| Crystal | Space group | Method | Result |
|---|---|---|---|
| Ti5Mn4Au | P4/mmm | r2SCAN + spin-orbit coupling | magnetic anisotropy constant K -0.019 MJ/m³; magnetic anisotropy energy (MAE) -0.0042 meV per magnetic atom |
| FeCoAlGe | #99 | r2SCAN + spin-orbit coupling | magnetic anisotropy constant K 0.076 MJ/m³; magnetic anisotropy energy (MAE) 0.022 meV per magnetic atom |
| ScFeCo2Sb2 | Pmn21 | r2SCAN + spin-orbit coupling | magnetic anisotropy constant K 0.27 MJ/m³; magnetic anisotropy energy (MAE) 0.087 meV per magnetic atom; μ₀H_a 2.0 T |
| KSrVCl6 | #163 | r2SCAN + spin-orbit coupling | magnetic anisotropy constant K -0.10 MJ/m³; magnetic anisotropy energy (MAE) -0.16 meV per magnetic atom |
| CrFe2Pt | #139 | r2SCAN + spin-orbit coupling | magnetic anisotropy constant K 5.19 MJ/m³; magnetic anisotropy energy (MAE) 0.57 meV per magnetic atom; μ₀H_a 24 T; hardness parameter κ 4.69; theoretical limit of the magnetic energy product (BH)_max 59 kJ/m³ |
| WCo5 | #189 | r2SCAN + spin-orbit coupling | magnetic anisotropy constant K -0.10 MJ/m³; magnetic anisotropy energy (MAE) -0.0084 meV per magnetic atom |
| CaFe2Al2B | #123 | r2SCAN + spin-orbit coupling | magnetic anisotropy constant K 0.067 MJ/m³; magnetic anisotropy energy (MAE) 0.019 meV per magnetic atom |
| CoNi12Sb3 | #123 | r2SCAN + spin-orbit coupling | magnetic anisotropy constant K 0.13 MJ/m³; magnetic anisotropy energy (MAE) 0.081 meV per magnetic atom |